Formula; Symmetry; System; Functional; E_vac − EF [eV]; experimental value
(100) Si3 Y1 surface; I4/mmm, #139; -; DFT (r2SCAN); 4.31; -
Ca2PdZn2; Immm; (011) surface; r2SCAN+rVV10; 2.82; -
Ni2Si (dinickel silicide); Pnma, #62; (101) face, spin polarisation off; DFT (r2SCAN); 4.96; Ni2Si (Pnma): work function = 4.94 eV
Nb3C; Pmmn; (031) surface; DFT (r2SCAN); 3.82; -
(100) As1 Hf3 surface; C2/c, #15; -; DFT (r2SCAN); 3.30; -
(201) N4 Sc3 V1 surface; Cmmm, #65; -; DFT (r2SCAN); 2.93; -
GaSnO2; R-3m; (01-18) surface; DFT (r2SCAN); 3.69; -
Y2Ir2Al; Immm; (112) surface; DFT (LDA); 3.85; -
(201) Ge2 Mg1 Y2 surface; P4/mbm, #127; -; DFT (PBEsol); 3.76; -
(211) B1 Ni1 Ta4 surface; P4/nbm, #125; spin polarisation off; DFT (r2SCAN); 4.47; -
(10-10) Au1 In2 Ni1 surface; P-3m1, #164; spin polarisation off; RPBE; 3.77; -
Y5Te4Se; I4/m; (110) surface; r2SCAN+rVV10; 3.03; -
(114) Cu1 In2 Sc1 surface; I4/mmm, #139; -; r2SCAN+rVV10; 4.28; -
(111) N2 Sn2 Th3 surface; C2/m, #12; -; r2SCAN+rVV10; 3.62; -
Ba12SrAu7; R-3; (4-1-32) surface; DFT (r2SCAN); 2.38; -
(121) B6 La1 Mn2 surface; Immm, #71; spin polarisation off; DFT (r2SCAN); 3.80; -
(114) Ni12 Sc1 Sn3 surface; P4/mmm, #123; -; DFT (r2SCAN); 4.55; -
NaZnGe; P21/c; (100) surface; DFT (r2SCAN); 3.14; -
(001) Ba1 P1 Sn1 surface; P4/nmm, #129; -; DFT (r2SCAN); 2.85; -
(310) Pd7 Ti3 surface; C2/m, #12; -; DFT (r2SCAN); 4.34; -
(20-1) Cu6 Ni5 surface; C2/m, #12; -; DFT (r2SCAN); 4.49; -
LaMn2Ge2; I4/mmm; (112) surface; DFT (r2SCAN); 3.97; -
(10-10) Co1 Sc6 Te2 surface; P-62m, #189; -; DFT (r2SCAN); 3.18; -
HfN (hafnium nitride); P63/mmc, #194; (10-12) face; DFT (r2SCAN); 3.59; HfN (Fm-3m): work function = 3.7 eV
(10-14) Au2 Cd3 surface; R-3m, #166; -; DFT (r2SCAN); 4.09; -
CaZn2Si2; C2/m; (10-1) surface; r2SCAN+rVV10; 4.27; -
Hf2Al; I4/mcm; (001) surface; DFT (PBEsol); 4.49; -
(11-20) Al3 Mn1 Pd4 surface; R-3m, #166; -; DFT (r2SCAN); 4.72; -
(105) Mg1 N5 Ti4 surface; Immm, #71; -; DFT (r2SCAN); 2.83; -
HfPdAu2; Pmmn; (100) surface; DFT (r2SCAN); 4.68; -
(210) In1 Pd4 Sb1 surface; Pnma, #62; -; DFT (r2SCAN); 4.66; -
(40-3) Hf1 Mo2 Nb6 surface; C2/m, #12; -; DFT (r2SCAN); 4.59; -